Simulation summary

TiSiC2 [P63mc], (10-10) surface, 11.2 Å film | DFT-LDA | calculated band gap 0.48 eV